DFT results

## bare W(110), reaction [C4H9S]* + Mo(PhEt)2 → [C4H9S]Mo(PhEt)* + PhEt (Mo(PhEt)2 = bis(ethylbenzene)molybdenum) at a full inhibitor layer of butanethiol (bound by BuSH → C4H9S* + ½ H2; 6.1 per nm²), 1.48 nm² cell
optB88-vdW//r2SCAN+rVV10 results
remark: not checked against measurements; a structure isn't fully relaxed; from a constrained structure, not a true saddle; its electronic state is in doubt
transition-state energy (relative to the separated reactants): 9.19 eV

## bare TiN(100), inhibitor layer of iodoethane (bound by EtI → C2H5* + I*), 1.78 nm² cell, 0.6 molecules per nm²
r2SCAN+rVV10 results
remark: its electronic state is in doubt
fraction of the surface covered by the molecules' van der Waals spheres: 0.18
diameter of the widest opening: 9.9 Å
mean height of the molecules' top atoms above the surface: 3.9 Å